Task: estimate the r²SCAN+U result for BiLuO7Ti2 (No. 46).
Answer: net moment 0.00 μB per atom

In the lab, LaSi2 (I41/amd) shows a density of 5.1 g/cm³.
Q: What does r2SCAN give for α-ThSi2-type LaSi2 (I41/amd)?
A: The density is 4.94 g/cm³, the energy above competing phases is -13 meV/atom, the cohesive energy is 5.13 eV/atom and the states at Fermi level is 0.44 per eV per atom.